Compound  Symmetry  System  measured  Method  Result
ZnSnP2  I-42d  on the lattice of ZnSnAs2  unstrained ZnSnP2 (chalcopyrite, I-42d): Debye temperature = 352 K  DFT (PBEsol)  elastic modulus C33 77.05 GPa; elastic modulus C44 43.93 GPa; ν (Hill average) 0.158; longitudinal acoustic velocity (polycrystalline average) 4.649 km s⁻¹; shear sound speed (polycrystalline) 2.962 km s⁻¹; elastic Debye temperature θD 331.1 K
NiAs-type vanadium phosphide  -  -  -  DFT (PBEsol)  elastic modulus C33 377.9 GPa; elastic modulus C44 237.4 GPa; ν (Hill average) 0.245; longitudinal acoustic velocity (polycrystalline average) 8.012 km s⁻¹; shear sound speed (polycrystalline) 4.654 km s⁻¹; elastic Debye temperature θD 656.1 K
rhombohedral magnesium germanium nitride  No. 166  uniaxially strained by -0.8% along [0001]  -  DFT (PBEsol)  elastic modulus C33 440.3 GPa; elastic modulus C44 137.9 GPa; strain energy 0.874 meV per atom; applied uniaxial stress (σ > 0 for tension) -3.410 GPa; ν (Hill average) 0.195; longitudinal acoustic velocity (polycrystalline average) 8.632 km s⁻¹
BaFe2P2  I4/mmm  -  -  DFT (PBEsol)  elastic modulus C33 118.7 GPa; elastic modulus C44 59.54 GPa; ν (Hill average) 0.240; longitudinal acoustic velocity (polycrystalline average) 5.521 km s⁻¹; shear sound speed (polycrystalline) 3.228 km s⁻¹; elastic Debye temperature θD 412.9 K
trigonal ScInAlN3  No. 156  uniaxially strained by +2% along [0001]  -  DFT (PBEsol)  elastic modulus C33 431.5 GPa; elastic modulus C44 97.96 GPa; strain energy 5.178 meV per atom; applied uniaxial stress (σ > 0 for tension) 8.030 GPa; ν (Hill average) 0.250; longitudinal acoustic velocity (polycrystalline average) 7.860 km s⁻¹
α-beryllium sulfate  -  +1% (001) biaxial strain  -  DFT (PBEsol)  elastic modulus C33 87.52 GPa; elastic modulus C44 32.34 GPa; strain energy 0.152 meV per atom; ⟨σ∥⟩ (tension positive) 0.447 GPa; ν (Hill average) 0.111; longitudinal acoustic velocity (polycrystalline average) 5.531 km s⁻¹
tetragonal TaSiAs  No. 129  -  -  DFT (PBEsol)  elastic modulus C33 356.1 GPa; elastic modulus C44 99.23 GPa; ν (Hill average) 0.238; longitudinal acoustic velocity (polycrystalline average) 5.703 km s⁻¹; shear sound speed (polycrystalline) 3.345 km s⁻¹; elastic Debye temperature θD 439.7 K
tetragonal ordered ZnSe0.5Te0.5  No. 115  -1.2% (001) biaxial strain  -  DFT (PBEsol)  elastic modulus C33 84.90 GPa; elastic modulus C44 34.33 GPa; strain energy 2.010 meV per atom; ⟨σ∥⟩ (tension positive) -0.862 GPa; ν (Hill average) 0.312; longitudinal acoustic velocity (polycrystalline average) 4.100 km s⁻¹
rhombohedral AlBN2  No. 160  -  -  DFT (PBEsol)  elastic modulus C33 684.4 GPa; elastic modulus C44 116.2 GPa; ν (Hill average) 0.263; hardness (Vickers, empirical estimate) 21.77 GPa; longitudinal acoustic velocity (polycrystalline average) 11.57 km s⁻¹; shear sound speed (polycrystalline) 6.566 km s⁻¹
Ta2RhAl5  P4/mmm  -  -  DFT (r2SCAN)  elastic modulus C33 245.5 GPa; elastic modulus C44 95.24 GPa; ν (Hill average) 0.274; longitudinal acoustic velocity (polycrystalline average) 5.774 km s⁻¹; shear sound speed (polycrystalline) 3.223 km s⁻¹; elastic Debye temperature θD 427.7 K
GeSi3  P-4m2  -0.8% biaxial strain in the (001) plane  -  DFT (PBEsol)  elastic modulus C33 154.2 GPa; elastic modulus C44 71.49 GPa; strain energy 1.382 meV per atom; ⟨σ∥⟩ (tension positive) -1.357 GPa; ν (Hill average) 0.232; longitudinal acoustic velocity (polycrystalline average) 7.327 km s⁻¹
chalcopyrite LiGaTe2  I-42d  -  -  DFT (PBEsol)  elastic modulus C33 41.48 GPa; elastic modulus C44 18.40 GPa; ν (Hill average) 0.316; longitudinal acoustic velocity (polycrystalline average) 3.133 km s⁻¹; shear sound speed (polycrystalline) 1.626 km s⁻¹; elastic Debye temperature θD 175.6 K
GaScN2  R3m  -  -  DFT (PBEsol)  elastic modulus C33 295.0 GPa; elastic modulus C44 31.25 GPa; ν (Hill average) 0.349; longitudinal acoustic velocity (polycrystalline average) 7.058 km s⁻¹; shear sound speed (polycrystalline) 3.397 km s⁻¹; elastic Debye temperature θD 486.1 K
tetragonal Ag2CuIn  No. 119  -  -  DFT (r2SCAN)  elastic modulus C33 113.0 GPa; elastic modulus C44 46.36 GPa; directionally averaged bare plasma frequency 8.838 eV; ħω_p,ab 8.819 eV; Drude plasma frequency for light polarized along c 8.876 eV; orientation-averaged ρλ product 8.639 10⁻¹⁶ Ω m²
trigonal InBP2  No. 156  -  -  DFT (PBEsol)  elastic modulus C33 259.3 GPa; elastic modulus C44 40.29 GPa; ν (Hill average) 0.290; hardness (Vickers, empirical estimate) 6.478 GPa; longitudinal acoustic velocity (polycrystalline average) 5.744 km s⁻¹; shear sound speed (polycrystalline) 3.123 km s⁻¹
trigonal HfTa3Al2C2  No. 156  -  -  DFT (r2SCAN)  elastic modulus C33 330.8 GPa; elastic modulus C44 152.5 GPa; ν (Hill average) 0.223; longitudinal acoustic velocity (polycrystalline average) 5.708 km s⁻¹; shear sound speed (polycrystalline) 3.410 km s⁻¹; elastic Debye temperature θD 458.3 K
tetragonal mercury dihydride  No. 136  -  -  DFT (PBEsol)  elastic modulus C33 23.87 GPa; elastic modulus C44 7.50 GPa; ν (Hill average) 0.296
rhombohedral ordered ZnS0.5Te0.5  No. 160  +1.5% (0001) biaxial strain  -  DFT (PBEsol)  elastic modulus C33 108.4 GPa; elastic modulus C44 24.08 GPa; strain energy 3.033 meV per atom; ⟨σ∥⟩ (tension positive) 1.714 GPa; ν (Hill average) 0.290; longitudinal acoustic velocity (polycrystalline average) 4.254 km s⁻¹
tetragonal ordered Hf0.25Zr0.25Ti0.5N  No. 123  -  -  DFT (PBEsol)  elastic modulus C33 626.4 GPa; elastic modulus C44 144.3 GPa; ν (Hill average) 0.235; longitudinal acoustic velocity (polycrystalline average) 7.949 km s⁻¹; shear sound speed (polycrystalline) 4.681 km s⁻¹; elastic Debye temperature θD 703.4 K
trigonal TaV2CN2  No. 156  -  -  DFT (PBEsol)  elastic modulus C33 858.1 GPa; elastic modulus C44 198.0 GPa; directionally averaged bare plasma frequency 3.530 eV; ħω_p,ab 4.228 eV; Drude plasma frequency for light polarized along c 1.279 eV; orientation-averaged ρλ product 13.24 10⁻¹⁶ Ω m²
In2GaAlSb4  P-42m  -  -  DFT (LDA)  elastic modulus C33 75.00 GPa; elastic modulus C44 33.96 GPa; ν (Hill average) 0.281; hardness (Vickers, empirical estimate) 3.990 GPa; longitudinal acoustic velocity (polycrystalline average) 3.957 km s⁻¹; shear sound speed (polycrystalline) 2.186 km s⁻¹
trigonal Mo2ZrCN2  No. 156  -  -  DFT (PBEsol)  elastic modulus C33 428.0 GPa; elastic modulus C44 114.3 GPa; directionally averaged bare plasma frequency 5.181 eV; ħω_p,ab 5.919 eV; Drude plasma frequency for light polarized along c 3.233 eV; orientation-averaged ρλ product 9.094 10⁻¹⁶ Ω m²
tetragonal Ti2VCN2  No. 107  -  -  DFT (PBEsol)  elastic modulus C33 629.2 GPa; elastic modulus C44 181.0 GPa; directionally averaged bare plasma frequency 5.551 eV; ħω_p,ab 6.373 eV; Drude plasma frequency for light polarized along c 3.351 eV; orientation-averaged ρλ product 8.055 10⁻¹⁶ Ω m²
tetragonal lithium calcium germanate  No. 121  +4.5% (001) biaxial strain  -  DFT (PBEsol)  elastic modulus C33 124.9 GPa; elastic modulus C44 45.48 GPa; strain energy 21.33 meV per atom; ⟨σ∥⟩ (tension positive) 6.745 GPa; ν (Hill average) 0.236; longitudinal acoustic velocity (polycrystalline average) 6.196 km s⁻¹